- monoclinic ordered YAgSe1.5S0.5 [Cm, No. 8], under an applied pressure of 8 GPa: r²SCAN distance from Y to its farthest first-shell neighbor 2.819 Å, ΔV/V_0 -13.31 %